{"compound": "BiAlO3", "space_group": "Pnma", "method": "BEEF-vdW", "computed band-gap energy [eV]": 2.57}
{"compound": "La2RhSe", "space_group": "#166", "method": "PET-OMat-S (machine-learned potential)", "volume [Å^3/atom]": 27.9}
{"compound": "Ge4Se3Te", "space_group": "#11", "system": "two-dimensional crystal, layer number N = 1", "method": "DFT-HSE06", "ionization energy [eV]": 4.74}
{"compound": "CoIrSi2Sr", "space_group": "#119", "system": "Rh_Co defect, 1-in-5 replacement", "method": "DFT-PBEsol", "energy of substitution [eV]": -0.97}
{"compound": "IrGeP", "space_group": "Pmn21", "method": "GAM", "volume [Å^3/atom]": 16.0}
{"compound": "Pb7Se3SnTe5", "space_group": "#1", "system": "neutral V_Pb defect (site 6 of 7), 32 atoms per supercell, pure elements as reference", "method": "DFT-r2SCAN", "defect formation enthalpy ΔHf [eV]": 1.77}
{"compound": "AgCu2SbTe4", "space_group": "#121", "system": "Bi_Te defect, 1-in-20 replacement", "method": "DFT-r2SCAN", "a [Å]": 6.220, "cell parameter along the c axis [Å]": 12.25, "average distance from the dopant site to its 4 nearest neighbors [Å]": 2.755, "lattice volume change on a per-atom basis [%]": 0.239}
{"compound": "Zr4NiCu", "space_group": "I422", "system": "neutral Ni vacancy, 24-atom cell", "method": "DFT-r2SCAN", "avg. 1NN radial relaxation around the defect (+ outward, − inward) [Å]": 0.017, "largest host-atom relaxation distance [Å]": 0.058}
{"compound": "KAlS2", "space_group": "C2/c", "system": "(001) surface, 5.1 Å film", "method": "DFT-HSE06", "remark": "doubtful: the cells may differ in a second way, such as a distortion that only some of them made, so their differences needn't come from the stated change", "surface formation energy [J m⁻²]": 0.31}
{"compound": "MgSnC2O6", "space_group": "R-3", "method": "DFT-PBEsol", "computed largest Eg near the Fermi energy [eV]": 3.596, "computed highest occupied to lowest unoccupied eigenvalue gap [eV]": 3.596}
{"compound": "AlAsIn2P2", "space_group": "#156", "system": "Ru_In defect (site 1 of 4), 1-in-16 replacement", "method": "DFT-PBEsol", "remark": "doubtful", "net magnetic moment of the simulation cell (spin only) [Bohr magnetons]": 0.334, "largest single-site spin moment (m_max) [Bohr magnetons]": 0.119}
{"compound": "NTiZr3", "space_group": "#166", "system": "Hf_Ti defect, 1-in-7 replacement", "method": "DFT-r2SCAN", "a [Å]": 6.368, "cell parameter along the c axis [Å]": 7.803, "average distance from the dopant site to its 12 nearest neighbors [Å]": 3.206, "lattice volume change on a per-atom basis [%]": 0.511}